Calculated properties

Crystal & Space group & Method & Calculated band gap [eV] \\
\hline
Sn$_2$Cs$_2$O$_3$ & I2$_1$3 & DD-RSH-CAM with spin-orbit coupling & 2.90 \\
Nb$_3$Se$_4$S$_2$ & C2/m & r2SCAN+rVV10 & 0.00 \\
Ca$_2$K$_3$Cl$_7$ & I4/mmm & HSE & 6.15 \\
Pb$_3$BaO$_4$ & P$\bar{6}$2c & G0W0 with spin-orbit coupling & 3.19 \\
Rb$_2$WO$_8$ & P2$_1$/c & G0W0 with spin-orbit coupling & 5.49 \\
RhNiHf$_4$ & F$\bar{4}$3m & r²SCAN & 0.00 \\
V$_4$MgO$_{10}$ & P2$_1$/m & HSE & 2.10 \\
HfIn$_2$F$_6$ & P$\bar{3}$m1 & HSE & 1.62 \\